When BP (F-43m) at 6.25% Be occupancy of the B site (2.7×10²¹ Be atoms per cm³) (periodic array of neutral dopants, at the undoped r2SCAN lattice, no spin-orbit coupling) is calculated with LAK on r2SCAN geometries (remark: not checked against measurements), the Fermi energy below the valence band edge for jellium doping of the pure host to the same hole density is 0.554 eV.
We ran PBEsol on layered hexagonal (held flat) GaN with Mg on 18.8% of the cation sites and compensating vacancies on 6.25% of the N sites (stress-free, one quasi-random Ga39Mg9N45 cell) (remark: not checked against measurements; a structure has almost no gap, so the k-mesh may be too coarse) and found that its energy relative to the wurtzite-type (B4) structure is 302.7 meV per formula unit.
We ran PBE0-D3(BJ)/SMD//B3LYP-D4 on the cleavage of the Si–O bond in the cluster model Si(NH2)3–OSiH3 of silicon oxynitride by HF2⁻ and NH4⁺ in water (3 further explicit waters, etchant at 1 mol/L, its parts already together, associative path) (remark: this method missed its lab check; probably overstates the barrier, as another protonated group would leave first) and found that its overall free-energy barrier ΔG‡ (25 °C, largest climb from the reactants or any earlier minimum, even an off-pathway one) is 93.9 kJ mol⁻¹ and its log₁₀(k_TST/s⁻¹) per bond (25 °C, [preassociated etchant] = 1 M) is -3.7.
We ran r2SCAN on monoclinic (P21/c) ZrO2 with La on 3.12% of the cation sites, Sc on 3.12% of the cation sites and compensating vacancies on 1.56% of the O sites (stress-free, one quasi-random Zr30LaScO63 cell) (remark: not checked against measurements) and found that its shortest edge length of the pseudo-cubic unit cell is 5.164 Å, its intermediate-length cell edge in the pseudocubic setting is 5.237 Å and its length of the longest pseudocubic cell edge is 5.339 Å.
We ran r2SCAN on HSE06 geometries on the Hf_{Al}–Sc_{Al} pair in AlN (charge -1, spin 1, about Cs symmetry, nucleus: Al with 4 N at 1.84 to 1.89 Å, 3.24 Å from the atom with the most spin, mean of 2 alike) (remark: the isotropic part lacks core polarization) and found that its ²⁷Al isotropic hyperfine coupling constant is 16.3 MHz and its ²⁷Al dipolar hyperfine coupling b (A∥ = a_iso + 2b) is 0.90 MHz.
When the reaction Al* + 3 F* + 3 CH3SH(g) → Al vacancy + Al(SCH3)3(g) + 3 HF(g) at a top Al atom (originally bonded to 3 O and 3 F) on F-terminated α-Al2O3(0001) (15.3 F/nm²) (1.37 nm² cell) is calculated with ωB97M-V//r2SCAN+rVV10 (remark: r2SCAN+rVV10 missed its lab check on which materials etch), the ΔE_overall per atom removed is 6.96 eV.
We ran r2SCAN-D4//ωB97X-D3(BJ) on the gas-phase dissociative ionization e⁻ + Ti(CH2Ph)Cl3 → TiCl3 + CH2Ph⁺ + 2 e⁻ (remark: not checked against measurements) and found that its thermodynamic energy threshold E_thr at 0 K is 9.27 eV.
We ran r2SCAN+rVV10 on the etch step (*O)2SiF2 + Cl2(g) → (*O)SiClF2 + *OCl (Cl2 breaking the Si-O back bond; once the site has reacted with 1 HF) on α-cristobalite SiO2(101) with 4.9 F per nm² (1.63 nm² cell) and found that its E_HOMO − E_vac of the slab before reaction is -9.26 eV, its slab conduction band minimum (CBM) including surface states, relative to vacuum, before reaction is -2.27 eV and its dipole change Δμ per cell along the outward surface normal (adsorbed-product state minus starting surface) is 0.07 e Å.
When Sb on Y's site in cubic Y2O3 (Ia-3) (on the Y site with 6 O neighbours at a mean 2.28 Å, net spin 0 μB at charge 0 and 1 μB at charge -1, in a metastable form at charge -1) is calculated with DD-r2SCAN (remark: one charge is never the lowest (negative U); the carrier changes its orbital on the way; from an extrapolated curve; such barriers missed their lab check, and real ones can be far lower), the classical thermal barrier for electron capture from the 1D configuration-coordinate model, starting charge state 0 is 0.11 eV and the Marcus barrier for electron capture in charge state 0 is 0.09 eV.
We ran r2SCAN+rVV10 on an S atom (in F3S; bonded to 3 F, and to Ge of the surface) of reacted SF4 (split into F3S (on Ge) and F (on Si)) on H/Si0.5Ge0.5(100)-(2×1) with two H per dimer, one on each atom (coverage 0.82 per nm²) (remark: one random arrangement of the alloy; other products may be lower) and found that its length of the shortest sulfur–fluorine bond is 1.59 Å, its length of the longest sulfur–fluorine bond is 1.75 Å, its S(adsorbate)-Ge(surface) bond distance is 2.33 Å and its vertical position with respect to the top non-H surface atom prior to adsorption is 2.3 Å.
When an isolated 3.01 nm thick (111) slab of AlTi (#123) (indices of the four-atom cell, 13 atomic layers) is calculated with PBEsol on rescaled r2SCAN geometries (remark: functionals differ widely on its moments), the maximum magnetic moment per atomic site is 0.51 μB, the minimum atomic magnetic moment m_min (negative when opposite to the largest moment) is -0.02 μB and the summed site magnetic moments Σm_i per 26-atom cell is 1.12 μB.
We ran RPBE on the O_{i}–V_{Mo} pair in MoAl5 (#167) (remark: not checked against measurements) and found that its E_f − E_f,min for O sites, Al-rich limit bounded by zero native defect formation energy is 0.05 eV, its E_f − E_f,min for O sites, Mo-rich limit bounded by zero native defect formation energy is 2.52 eV and its relative formation energy of O (most stable site = 0) at chemical potentials midway between the two limits is 1.28 eV.
We ran r2SCAN ΔSCF on an O atom (bonded to 2 Si at 1.61 to 1.67 Å with an angle of 126°; 2.4 Å from the defect's centre; 3.4 Å into the amorphous SiO2 from the electrode's outer plane) at an O vacancy (1.7 Å into the amorphous SiO2 from the electrode's outer plane) in a stack of a-SiO2 between two W(110) contacts (1.8 extra O/nm²) (remark: atoms' shifts narrowly missed their lab check; one small model of the interface; the stack has a lower, rebuilt form; the oxide's binding energies are probably too high) and found that its O 1s XPS peak position in binding energy (EF = 0, calibrated to one measured peak) is 531.91 eV.
We ran r2SCAN on the F_{N}–P_{N} pair in GaN (charge +2, Cs symmetry, local vibrational mode: the 4th highest of 4, in a phonon gap) and found that its proportion of the vibrational mode's kinetic energy localised on the phosphorus of the defect is 0.74, its kinetic energy fraction of the mode localized on the larger contributor of the 2 Ga neighbors at 2.23 Å from the defect P is 0.12, its fraction of the mode's kinetic energy on a Ga atom 2.23 Å from the defect's P atom (smaller fraction of 2 such atoms) is 0.11 and its angle between the c axis and the displacement of the defect P atom is 89 degrees.
We ran DD-r2SCAN on Ba on Zr's site in monoclinic ZrO2 (P21/c) (net spin 0 μB at charge 0 and 1 μB at charge -1) (remark: one charge is never the lowest (negative U); the carrier changes its orbital on the way; from an extrapolated curve; such barriers missed their lab check, and real ones can be far lower) and found that its classical thermal barrier for electron capture from the 1D configuration-coordinate model, starting charge state 0 is 0.00 eV and its Marcus barrier for electron capture in charge state 0 is 0.04 eV.
We ran PBEsol on rescaled r2SCAN geometries on a free-standing 1.08 nm thick (0001) film of Os (P63/mmc) (5 atomic layers, with 7.7 Cl atoms/nm² adsorbed in an ordered layer on the top face, 300 K, current along [11-20]) (remark: not checked against measurements; the adsorbed atoms are so close that they probably repel and overlap) and found that its width-normalised ballistic conductance for a chemical potential shift of -0.2 eV is 14.5 G₀/nm, its width-normalised ballistic conductance for a chemical potential shift of -0.1 eV is 15.5 G₀/nm, its width-normalised ballistic conductance for a chemical potential shift of +0.1 eV is 16.1 G₀/nm and its width-normalised ballistic conductance for a chemical potential shift of +0.2 eV is 17.2 G₀/nm.
When a C atom (bonded to 3 H and O) of intact adsorbed MeOH on amorphous Si3N4 with 4.3 F and 4.3 NH per nm² (coverage 0.86 per nm²) is calculated with r2SCAN on r2SCAN+rVV10 geometries (remark: one small patch, and a learned potential made the glass; the surface is metastable, as it has a lower form), the Bader charge on C in the ground state is 0.47 e, the C Bader charge (core-hole state, incl. hole charge) is -0.61 e and the adsorbate Bader electron gain in the core-hole state (overstates charge transfer) is 0.15.
When an O atom (bonded to 2 In and 2 Zn; 2.65 Å from the defect) at interstitial H (charge -1; as a hydroxyl; nearest metals In at 2.7 Å, Zn at 2.7 Å, Ga at 2.8 Å, Zn at 2.8 Å and Zn at 3.3 Å) in In-Ga-Zn oxide (amorphous, 5:1:6 metal atomic ratio) is calculated with r2SCAN (remark: such values missed their lab check; a learned potential made the glass; it may ionize in a larger cell; metals trap two of the electrons, and in HSE06 such forms are almost never as stable as charge +1), the electric quadrupole coupling constant C_Q of the O-17 nucleus is 5.88 MHz and the EFG tensor asymmetry is 0.32.
We ran r2SCAN+rVV10 on tetragonal (P4mm) PbZr0.5Ti0.5O3(001) sandwiched between short-circuited Pd(001) electrodes (16 cation planes thick, ending in (Zr,Ti)O2 below and PbO above, ordered alloy, fcc Pd strained to fit the film, single domain) (remark: not checked against measurements; an interface reacted) and found that its ΔE (Pup state minus P_down state) is -1.09 J/m² and its top electrode (TE) bias at which neither polarisation direction is energetically favoured (first-order approximation) is 0.68 V.
When Mo(CH2CHCH2)4 on CO/Mo(110) at a precoverage of 9.1 CO/nm² (1.75 nm² cell) is calculated with optB88-vdW//rev-vdW-DF2 (remark: the same calculation in rev-vdW-DF2 missed its lab check on clean surfaces; includes a transfer of charge that depends on the cell, and is probably overstated; it binds differently on the clean surface), the adsorption energy relative to that on the clean surface (positive = destabilized) is 1.02 eV.
We ran r2SCAN+rVV10 on the etch step H2O2(g) → H2O (near the surface, with no covalent bond to it) + O (on the site's own Si and its neighbour H), with the surface's Si-H parted (the first reaction of H2O2 near the Si-Si back bond of (*Si)(*SiH)2SiH) on (110) surface of silicon with every outermost atom terminated by a single hydrogen atom (1.25 nm² cell) and found that its zero-point energy correction to the barrier relative to the adsorbed reactant is -0.10 eV, its ΔE_ZPE of the transition state vs. separated reactants is -0.09 eV, its zero-point contribution to the adsorption energy of the reactant is 0.01 eV and its ΔZPE of reaction, from isolated reactants to product is 0.09 eV.
When the Ir_Cu + H_i defect complex in Cu (#225) (108-site supercell) is calculated with r2SCAN (remark: not checked against measurements; only an order of magnitude, with no vibrational entropy), the log10 of the equilibrium association constant K = [XY]/([X][Y]) in dilute solution at 100 °C (pair and free-solute concentrations per host atom) is 2.7 and the log10 of the equilibrium association constant K = [XY]/([X][Y]) in dilute solution at 400 °C (pair and free-solute concentrations per host atom) is 2.0.
When an O atom (bonded to 1 Ga and 3 Zn; 2.95 Å from the defect) at an O vacancy holding two H (charge +2; as one H on metal and a hydroxyl; the missing O was bonded to 2 Ga and 1 Zn; nearest metals Ga at 1.8 Å, Zn at 2.2 Å, Ga at 2.9 Å, Zn at 3.1 Å and Ga at 3.2 Å) in Ga-Zn-O in the amorphous phase (Ga:Zn at. ratio 1:1) is calculated with r2SCAN (remark: not checked against measurements; a learned potential made the glass; without the cell's charged background, about 0.2 eV higher per unit of positive charge; with the core hole its sign may differ), the O 1s BE shift (initial state only) vs. mean O BE of the defect-free film is 0.79 eV and the ΔEB(O 1s, initial state) with respect to the same site in the defect-free cell is 0.14 eV.
We ran r2SCAN+rVV10 on HNMe2 adsorbed on graphite(0001) (coverage 0.77 per nm², intact) and found that its surface distortion energy is 0.00 eV, its adsorbate contribution to the deformation energy is 0.00 eV, its interaction energy of adsorbate and substrate frozen in their adsorbed geometries is -0.35 eV and its non-local van der Waals contribution to the adsorption energy is -0.24 eV.